DFT results

Task: estimate the PBE result for Ni2GeSi (P21/m).
Answer: volume 13.0 Å³/atom